1. Al₂O₃/MgO-doped SiO₂ glass (9.3 mol% Al₂O₃ and 7.7 mol% MgO): r²SCAN (remark: a learned potential made the glass) energy of formation per atom -2.920 eV atom⁻¹